First-principles data

Compound & Symmetry & System & Theory & Result \\
\hline
2H-aluminum nitride & - & zirconium–yttrium defect pair (Zr_Al–Y_Al), net charge 0, electron spin 1/2, roughly Cs local symmetry & PBEsol on HSE06 geometries & total aluminum spin population 0.17 electrons; total nitrogen spin population 0.27 electrons; total yttrium spin population 0.11 electrons; total zirconium spin population 0.45 electrons \\
alpha-Al2O3 & R-3c & C on O's site next to interstitial Cu, charge +1, spin 1, about C1 symmetry & HSE06 & total aluminum spin population 0.14 electrons; total carbon spin population 0.92 electrons; total copper spin population 0.54 electrons; total oxygen spin population 0.41 electrons \\